Task: estimate the HSE06 result for a substitutional molybdenum impurity at the indium site in glassy InGaZnO4 (remark: this method missed its lab check; a learned potential made the glass).
Answer: standard deviation over sites of the vertical level above valence band (charge +2 to +3) 0.32 eV, standard deviation over sites of the vertical level above valence band (charge +1 to +2) 0.41 eV and standard deviation over sites of the vertical level above valence band (charge 0 to +1) 0.29 eV

Task: estimate the r2SCAN+rVV10 result for Cs2HgI (space group Cmcm).
Answer: field gradient Vzz (Hg) -14.2 ×10²¹ V/m², field gradient's asymmetry (Hg) 0.86, quadrupole coupling size (Hg) 133 MHz and highest NQR line (Hg) 74.4 MHz

Task: estimate the r2SCAN+rVV10 result for Ca2N/1L SnSe (remark: the sheet didn't stay whole).
Answer: spacing 2.446 Å

Task: estimate the r2SCAN+rVV10 result for Ba6IrTe2I3 (space group C2/m).
Answer: states at Fermi level with spin-orbit coupling 0.31 per eV per atom